[DFT (LDA)] CrWN2 [P-6m2], -1.5% biaxial strain in the (0001) plane: total magnetic moment per atom = 0.00 Bohr magnetons per atom
[DFT-PBEsol] LaY [R3m]: volume = 32.5 Å^3/atom